DFT results

O vacancy adjacent to 2 Y atoms substituted for 2 Hf atoms near the monoclinic HfO2(001)–amorphous SiO2 interface, at a depth of 0.2 Å in monoclinic HfO2 from interface 1
functional: HSE06
remark: one site in one model; one charge is only metastable; the defect moves or rebonds away from this site; this method missed its lab check
CTL (+1/0) relative to the m-HfO2 VBM: -0.38 eV
CTL (0/-1) relative to the m-HfO2 VBM: 7.15 eV